Computed values

Mg3HgS4 in Cmmm by DFT-PBEsol (remark: doubtful: two programs disagree under PBEsol) -> wavenumber of the lowest-lying optical phonon at the Brillouin zone centre (negative if imaginary) 11.69 cm⁻¹
ZrScRh10 in C2/m by PET-OMAD-S (machine-learned potential) -> wavenumber of the lowest-lying optical phonon at the Brillouin zone centre (negative if imaginary) 92.01 cm⁻¹